First-principles data

1. 4H-carborundum (space group #186), O–F defect pair (O(C)–F(i)), 4H polytype, quasi-cubic carbon site, 0 charge state, spin-1/2, approximately Cs symmetry: r²SCAN on HSE06 geometries net spin on all the C atoms 0.24 electrons, net spin on all the F atoms 0.02 electrons, net spin on all the O atoms 0.01 electrons, net spin on all the Si atoms 0.73 electrons